O4VW [I-4m2] by r2SCAN meta-GGA -> volume 10 Å³ per atom
CGe4PbSi4 [R3m] by PBE+rVV10L -> volume 21 Å³ per atom
ordered In0.75Sc0.25N [P-43m], using the Y3ScN4 cell parameters by HSE06 hybrid DFT -> calculated band gap 1.4 eV
B2CuNaTe4 [I422] by DFT (PBEsol) -> lattice constant a 7.556 Å, lattice constant c 5.987 Å, density 6.010 g/cm³, mean distance to the nearest neighbour 2.459 Å, shortest distance from Te to its first shell of neighbours 2.280 Å, longest distance from Te to its first shell of neighbours 2.280 Å